Calculated properties

Formula  Symmetry  System  Method  Remark  Result  measured
diamond cubic Si  Fd-3m  Ag on Si's site next to interstitial H, net spin 2 μB at charge 0 and 1 μB at charge -1  HSE06  the spin is unsure; such values missed their lab check  lattice relaxation energy in charge state 0, starting from the relaxed structure of charge state -1 0.16 eV; Huang–Rhys S of the final charge state 0 after a vertical transition at the geometry of charge state -1 12; ħω_eff, charge state q = 0, along the 0/-1 configuration coordinate 13 meV; lattice relaxation energy in charge state -1, starting from the relaxed structure of charge state 0 0.13 eV; Huang–Rhys S of the final charge state -1 after a vertical transition at the geometry of charge state 0 12; ħω_eff, charge state q = -1, along the 0/-1 configuration coordinate 11 meV  -
β-Si3N4  P63/m  Au on Si's site, charge -2, spin 1/2, about C1 symmetry, nucleus: N with 2 Si at 1.65 Å and 1 Au at 2.06 Å, 2.06 Å from the atom with the most spin  HSE06  -  integrated p spin density inside the atomic PAW sphere 0.040 electrons  -
atomic H adsorbed on fluorinated β-Ga2O3(010), with 2.9 terminal F and 8.7 bridging F per nm²  -  coverage 0.73 per nm²  rev-vdW-DF2//r²SCAN+rVV10  not checked against measurements; a self-trapped state could be lower; the gap nearly closes, so it's sensitive to the cell and method; the surface is metastable, as it has a lower form  adsorbate binding energy Eb (more negative = stronger binding) -2.13 eV; Ead referenced to 0.5 H2 0.30 eV  -
SiMe3(OH) adsorbed on amorphous Al2O3 with 7.2 OH per nm²  -  not dissociated, surface concentration 0.90E14 cm-2  r²SCAN+rVV10  one small patch, and a learned potential made the glass; the surface is metastable, as it has a lower form  E_def(surface) 0.40 eV; E(adsorbate in adsorbed geometry) − E(relaxed free adsorbate) 0.09 eV; interaction energy between the distorted adsorbate and distorted surface -1.74 eV; change in nonlocal dispersion energy on adsorption -0.35 eV  -
rearranged form of amorphous SiO2 with F  -  one impact of a neutral 25 eV Ar atom, incident along the normal, on a line that passes 0.81 Å from F at the top and 1.47 Å from Si 1.3 Å below the top, slab at 0 K  r²SCAN+rVV10 on r²SCAN geometries  not checked against measurements; one trajectory, not a mean; a learned potential made the glass  ΔE from the pre-impact slab and free projectile to the relaxed slab and everything that left it, at rest 2.87 eV  -
gas-phase dissociation BMe(NEtMe) → B(NEtMe) + CH3  -  -  CCSD(T)//ωB97X-D3(BJ)  not checked against measurements  0 K bond dissociation energy 2.81 eV  -
wurtzite GaN  P63mc  Na substitutional on Ga (Na(Ga)), net charge 0, S = 1 spin state, roughly Cs-symmetric  HSE06  -  integrated spin density summed over all Ga sites -0.04 electrons; integrated spin density summed over all N sites 1.99 electrons; integrated spin density summed over all Na sites 0.05 electrons  -
amorphous HfO2 with 6.7 OH per 100 Å² of surface  -  reaction O-H* + Hf(NEtMe)4 → O-Hf(NEtMe)3* + HNEtMe (Hf(NEtMe)4 = tetrakis(ethylmethylamido)hafnium) at a full inhibitor layer of acetylacetone (enol) (bound by Hacac + OH* → C5H7O2* + H2O; 3.3 per nm²), in-plane cell area 1.19 nm², pressure of the gas 10 Pa  transition-state theory on HSE06-D3(BJ)//r²SCAN+rVV10  not checked against measurements; a surface atom is drawn up, over an unknown barrier; an unconfirmed saddle; crowded by its periodic images; one patch of a glass that a learned potential made; with estimated vibrations  log10 of the site-normalized net reaction rate in s⁻¹ at 150 °C, with competing channels neglected -23.0; log10 of the site-normalized net reaction rate in s⁻¹ at 250 °C, with competing channels neglected -20.0; log10 of the site-normalized net reaction rate in s⁻¹ at 350 °C, with competing channels neglected -17.9  -
CH3CH(CH3)NCHCHNH* → CH3CH(CH3)NCHCHN* + H* on Ni/Si-terminated NiSi(111)  -  -  r²SCAN+rVV10//rev-vdW-DF2  the same calculation in rev-vdW-DF2 missed its lab check; the surface itself rearranges  forward activation barrier from the adsorbed reactant 1.47 eV  -
amorphous In-Ga-Zn oxide (In:Ga:Zn = 2:1:3)  -  Zn atom (bonded to 4 O; 3.55 Å from the defect) at an O vacancy holding one H (charge -1; as H on metal; the missing O was bonded to 1 In and 2 Zn; nearest metals Zn at 1.9 Å, Zn at 2.2 Å, In at 2.4 Å, In at 2.8 Å and Zn at 3.1 Å)  r2SCAN  not checked against measurements; a learned potential made the glass; it may ionize in a larger cell; metals trap two of the electrons, and in HSE06 such forms are almost never as stable as charge +1; without the cell's charged background, about 0.2 eV higher per unit of positive charge; with the core hole its sign may differ  initial-state Zn 1s binding energy relative to the average for zinc in the defect-free film 0.04 eV; ΔEB(Zn 1s, initial state) with respect to the same site in the defect-free cell -0.08 eV  -
H2/Ni(111)  -  -  detailed balance with unit sticking on optB88-vdW//rev-vdW-DF2  the same calculation in rev-vdW-DF2 missed its lab check on binding energies  log10 of the rate constant for desorption in s⁻¹ at 200 °C 12.5; log10 of the rate constant for desorption in s⁻¹ at 300 °C 12.7; log10 of the rate constant for desorption in s⁻¹ at 400 °C 12.9  -
M-phase (P21/c) Hf0.5Zr0.5O2 (111) film with 5 layers of metal ions and vacuum on both sides  -  alternating Hf/Zr layers, coverage of 1 HF per 49 Å² surface cell on each side  r²SCAN+rVV10  not checked against measurements; sensitive to the arrangement of H; the k-mesh can miss a band edge  bulk-referenced electron affinity (average of the two surfaces) 3.42 eV  -
the aqueous reaction H2O + GeHF(GeH3)2 → H2 + GeF(OH)(GeH3)2  -  undissociated molecules at 1 mol/L in pure water, no explicit solvent  DLPNO-CCSD(T)/CBS//B3LYP-D4 plus ωB97M-V/SMD solvation  checked against only a few measurements  G(products) − G(reactants) at 25 °C -15.3 kJ mol⁻¹  -
aluminum adatom on the (111) face of fcc aluminum  -  in a larger supercell of 150 lattice sites, no surface reconstruction  PBEsol  the same calculation in r2SCAN missed its lab check  migration barrier 0.03 eV  -
MgO  Fm-3m  Tc on Mg's site, in its lowest form at each charge  r2SCAN  not checked against measurements  (+2/+1) thermodynamic transition level above the valence band edge 2.34 eV; pressure coefficient of ε(+2/+1) − EV -15 meV/GPa; pressure dependence of the (+2/+1) level depth below EC, d(EC − ET)/dP 76 meV/GPa  -
amorphous In-Ga-Zn-O (In:Ga:Zn = 1:3:2)  -  Ga atom (bonded to 4 O; 3.10 Å from the defect) at an O vacancy holding one H (charge +1; as H on metal; the missing O was bonded to 1 In, 1 Ga and 1 Zn; nearest metals Zn at 1.7 Å, Ga at 2.0 Å, In at 2.6 Å, Ga at 3.1 Å and Ga at 3.2 Å)  LAK on r²SCAN geometries  such values missed their lab check; a learned potential made the glass  ⁷¹Ga quadrupole coupling C_Q (eQV_zz/h) 16.4 MHz  -
gas-phase DEA reaction WO2H + e⁻ → WO2⁻ + H  -  -  r²SCAN-D4//ωB97X-D3(BJ)  not checked against measurements  thermodynamic energy threshold E_thr at 0 K 1.24 eV  -
clean Ru(0001)  -  ordered monolayer of the phosphonic acid C8H19O3P (R-PO(OH)2 → RPO3* + H2, R = octyl), grafting density 3.17 molecules/nm², 1 per simulation cell  rev-vdW-DF2  not checked against measurements  ΔE_rxn per molecule (vs uncoated surface + gas, negative if favourable) -2.37 eV; grafting energy per unit area from the vapour onto the ungrafted surface (negative = favourable) -7.5 eV/nm²; work function Φ of the uncoated substrate 5.38 eV  -
Mg  P63/mmc  -  PBEsol  -  cohesive energy 1.72 eV/atom  Mg (hexagonal, P63/mmc): cohesive energy = 1.51 eV per atom
V_O complex with 2 N replacing 2 neighboring O, near the a-SiO2/a-InGaZnO4 interface  -  within non-crystalline InGaZnO4, 0.8 Å from interface no. 1  HSE06  one site in one model; this method missed its lab check  Fermi-contact term A_iso for N-14, atom of highest spin density, q = +1 19.3 MHz  -
amorphous InGaZnO4 (cooled at 3 K/ps)  -  O atom (bonded to 3 In and 1 Zn; 3.31 Å from the defect) at interstitial H (charge +1; as a hydroxyl; nearest metals Ga at 2.3 Å, Ga at 2.4 Å, In at 2.6 Å, Ga at 3.0 Å and Ga at 3.0 Å)  HSE06 on r²SCAN geometries  such values missed their lab check; a learned potential made the glass; the sign means little, as η is near 1  ¹⁷O C_Q 2.50 MHz  -
surface reaction CH2NH(a) → CH2(a) + NH(a) on Si-terminated MnP-structured RhSi(011) (axes b < a < c)  -  -  optB88-vdW//rev-vdW-DF2  the same calculation in rev-vdW-DF2 missed its lab check  forward activation barrier from the adsorbed reactant 1.50 eV; apparent activation energy relative to the gas-phase reactant 0.03 eV  -
wurtzite ZnO  -  complex of a N substitutional on O and a N substitutional on O (N(O)–N(O)), charge +1, spin 1/2, about C1 symmetry, nucleus: N with 1 N at 1.18 Å and 2 Zn at 2.10 to 2.16 Å, part of the defect and with the most spin  HSE06  this charge is never the stable one  ¹⁴N principal hyperfine coupling constant (smallest in magnitude) -15.0 MHz; intermediate-magnitude principal value of the ¹⁴N hyperfine tensor -15.1 MHz; ¹⁴N hyperfine A-tensor eigenvalue with the largest absolute value 61.7 MHz; core polarisation term of the ¹⁴N isotropic HFCC -25.0 MHz  -
amorphous In-Ga-Zn oxide (In:Ga:Zn = 2:1:1)  -  In atom (bonded to 5 O at 2.06 to 2.22 Å), defect-free, quenched sample 7  r2SCAN  such values missed their lab check, which had only other elements; a learned potential made the glass  quadrupole coupling constant C_Q of ¹¹⁵In -160 MHz; η (EFG) 0.58  -